DFT results

Nb5O2 (space group I4/mmm)
functional: HSE06+D3(BJ)
B_0: 246 GPa

Mo4Pt5Pd (space group P4/mmm)
functional: PET-MAD-S 1.6 (machine-learned potential)
elastic constant C44: 123.0 GPa
polycrystalline Poisson's ratio ν (Hill average): 0.293
longitudinal sound speed in the polycrystalline material: 4.938 km/s
transverse acoustic velocity v_T in polycrystalline form: 2.671 km/s
θ_D^el: 359.0 K

InAlPAs (space group P3m1), [1-100] axis strained uniaxially by +3%
functional: MGGAC
average electron effective mass: 0.37 m₀

ZnH12TeO9 (space group R3), at 3 GPa
functional: mBEEF
calculated VBM–CBM gap: 4.88 eV

Ge8H26Al2N4 (space group P-1)
functional: r2SCAN+rVV10
formation energy per atom: -0.02 eV per atom

In3Ga2AlP6 (space group Pm)
functional: GGA-PBEsol
hole effective mass (harmonic mean over directions): 0.212 m₀

AgNiSn (space group F-43m)
functional: M06-SX
calculated VBM–CBM gap: 0.00 eV

Hf2Co6C (space group Fm-3m), collinear AFM, moments changing sign from one (111) plane to the next
functional: HLE17
magnetization M: 0.00 μ_B/atom

Ti3Co5 (space group P4/mmm)
functional: r²SCAN
mean atomic volume: 12.8 Å³ per atom

TlLuTe2 (space group P6_3/mmc), cell parameters taken from CsLuTe2
functional: r²SCAN
B_0: 18 GPa

Ir7Hg (space group Fm-3m), -1.5% equibiaxial strain in (111)
functional: MVS
calculated VBM–CBM gap: 0.00 eV

CuZrPO5 (space group C2/c)
functional: GGA-PBEsol
mean atomic volume: 13.1 Å³ per atom

CrV2ZnN (space group P4/mmm)
functional: r²SCAN
remark: doubtful
density of electronic states g(E) within roughly 0.2 eV on either side of the Fermi level: 0.767 states/eV per atom
spin polarization near the Fermi level: 20.00 %
elastic constant C11: 135.2 GPa
elastic constant C12: 229.7 GPa
elastic constant C13: 148.2 GPa
elastic constant C33: 204.7 GPa

NaS8 (space group Cm), at 1.5 GPa
functional: GGA-PBEsol
calculated VBM–CBM gap: 0.00 eV

TiCrNb2C4 (space group C2/m)
functional: r²SCAN
remark: doubtful: it includes the strain energy of another functional's geometry
formation energy per atom: -0.58 eV per atom

NiAs-type ScTe (space group P6_3/mmc), [11-20] axis strained uniaxially by -0.8%
functional: MS1
density of electronic states g(E) within roughly 0.2 eV on either side of the Fermi level: 0.730 states/eV per atom
strain energy: 0.345 meV/atom
uniaxial stress σ (positive in tension): -0.476 GPa

Mg6SSeTe4 (space group P3m1), +2.25% shear strain between [0001] and [11-20]
functional: r²SCAN
average electron effective mass: 0.28 m₀

NbNi2 (space group P6_3/mmc), -3% (0001) biaxial strain, out-of-plane dimension fixed
functional: r²SCAN
average nearest-neighbour interatomic distance: 2.438 Å
shortest bond length from Ni to its first coordination sphere: 2.289 Å
distance from nickel to the furthest atom in its first coordination sphere: 2.358 Å

MnAu8Cu2 (space group C2/m), -1.5% equibiaxial strain in (100)
functional: HSE06
magnetization M: 0.41 μ_B/atom

CuAu-type NbIr, -2.4% equibiaxial strain in (100)
functional: GGA-PBEsol
density of electronic states g(E) within roughly 0.2 eV on either side of the Fermi level: 0.770 states/eV per atom
mean magnitude of the group velocity on the Fermi surface: 6.420 10⁵ m/s
mean in-plane normal stress in the tension-positive convention: -13.93 GPa

CrNi7 (space group Fm-3m)
functional: GGA-PBEsol
density of electronic states g(E) within roughly 0.2 eV on either side of the Fermi level: 1.685 states/eV per atom
spin polarization near the Fermi level: -19.82 %
largest local magnetic moment (spin contribution): 1.852 μ_B

Ti5Se4 (space group I4/m), at 7.5 GPa
functional: r²SCAN
density of electronic states g(E) within roughly 0.2 eV on either side of the Fermi level: 0.638 states/eV per atom

LiCd2AlTe4 (space group I-42m)
functional: LDA
remark: doubtful: it includes the strain energy of another functional's geometry
formation energy per atom: -0.52 eV per atom

C7H4NiO2S7 (space group C2/c), at 2 GPa
functional: TASK
average electron effective mass: 3.91 m₀